First-principles data

Within DFT (PBEsol), HfZrW2Mo2 in Imm2, No. 44 (biaxial ε_∥ = +1.5%, (001) plane) is found to have a volume per atom of 18.1 Å^3/atom. double perovskite Ba2ScNbO6 was studied in MACE-MPA-0 (machine-learned potential), where its ΔH_f equals -3.22 eV/atom.